{"formula": "clean Ru(0001)", "case": "one impact of a neutral 75 eV Ar atom, polar angle 0°, aim offset 0.1 Å from the middle of the largest open gap between the top atoms, incoming line 1.46 Å from Ru (top) and 1.58 Å from Ru (top), 0 K substrate", "xc": "r2SCAN molecular dynamics", "remark": "one trajectory, not a mean", "final kinetic energy of the remaining atoms after 700 fs [eV]": 8.42, "change in potential energy ΔU at the end of the trajectory, t = 700 fs [eV]": 15.54, "time-integrated power lost through damping to the surrounding solid at the end of the 700 fs trajectory [eV]": 42.21}
{"formula": "α-cristobalite SiO2(101) surface with 4.9 Cl atoms per nm²", "case": "one impact of a neutral 25 eV Ar atom, θ_i = 0°, b = 1.52 Å from Cl at +1.5 Å and 1.48 Å from Si at −0.5 Å relative to the top, T_slab = 0 K", "xc": "r2SCAN molecular dynamics", "remark": "one trajectory, not a mean", "final kinetic energy of the remaining atoms after 237 fs [eV]": 9.13, "change in potential energy ΔU at the end of the trajectory, t = 237 fs [eV]": 10.47, "time-integrated power lost through damping to the surrounding solid at the end of the 237 fs trajectory [eV]": 5.45}
{"formula": "bare m-HfO2(-111) surface", "case": "one impact of a neutral 50 eV Kr atom, normal incidence, impact line 0.80 Å from an O atom 1.2 Å below the top and 1.59 Å from a Hf atom 1.2 Å below the top, slab at 0 K", "xc": "r2SCAN molecular dynamics", "remark": "one trajectory, not a mean", "final kinetic energy of the remaining atoms after 561 fs [eV]": 9.92, "change in potential energy ΔU at the end of the trajectory, t = 561 fs [eV]": 15.04, "time-integrated power lost through damping to the surrounding solid at the end of the 561 fs trajectory [eV]": 23.69}
{"formula": "GaN(0001) covered with ¾ Cl per top-layer Ga", "case": "one impact of a neutral 25 eV Ar atom, θ_i = 0°, b = 1.42 Å from Cl at +1.8 Å and 0.16 Å from Ga at −0.1 Å relative to the top, T_slab = 0 K", "xc": "r2SCAN molecular dynamics", "remark": "one trajectory, not a mean", "final kinetic energy of the remaining atoms after 458 fs [eV]": 6.52, "change in potential energy ΔU at the end of the trajectory, t = 458 fs [eV]": 8.82, "time-integrated power lost through damping to the surrounding solid at the end of the 458 fs trajectory [eV]": 6.54}
{"formula": "WS2 (monolayer)", "case": "one impact of a neutral 5 eV H atom, at normal incidence, lateral offsets 0.49 Å from S at the top and 1.42 Å from W 1.6 Å down from the top, surface at 0 K", "xc": "r2SCAN molecular dynamics", "remark": "one trajectory, not a mean", "final kinetic energy of the remaining atoms after 96 fs [eV]": 0.19, "change in potential energy ΔU at the end of the trajectory, t = 96 fs [eV]": 0.10, "time-integrated power lost through damping to the surrounding solid at the end of the 96 fs trajectory [eV]": 0.00}
{"formula": "clean Si0.5Ge0.5(100) with the p(2×2) buckled-dimer reconstruction", "case": "one impact of a neutral 15 eV Ar atom, perpendicular impact 0.1 Å from the middle of the biggest gap between the top atoms, trajectory 0.51 Å from Ge 2.9 Å under the top and 1.52 Å from Ge 4.3 Å under the top, substrate T = 0 K", "xc": "r2SCAN molecular dynamics", "remark": "one trajectory, not a mean", "final kinetic energy of the remaining atoms after 335 fs [eV]": 4.77, "change in potential energy ΔU at the end of the trajectory, t = 335 fs [eV]": 3.71, "time-integrated power lost through damping to the surrounding solid at the end of the 335 fs trajectory [eV]": 1.36}